- alpha-Al2O3 (R-3c), Ga on Al's site next to interstitial H, net spin 1 μB at charge -2 and 0 μB at charge -3, in a metastable form at charge -2: DD-r2SCAN + one-dimensional multiphonon theory with HSE06 coupling (remark: it has rearranged away from the named sites; the pair isn't bound at some charges; such values missed their lab check badly, and real capture can be far faster) electron trapping cross-section at 300 K, direct multiphonon mechanism, trap charge -2 before capture 1.5e-17 cm²
- clean (110) surface of molybdenum, band of the Ti-Cl stretch of Cl bonded to Mo and Ti (one mode per cell) at the reacting site before the step TiCl3* → TiCl2* + Cl* (earlier: TiCl4 dissociates at its bond to Cl), 1.1 nm² supercell: rev-vdW-DF2 (remark: not checked against measurements) integrated IR absorption intensity per cell, polarised along the surface normal 2.5 km/mol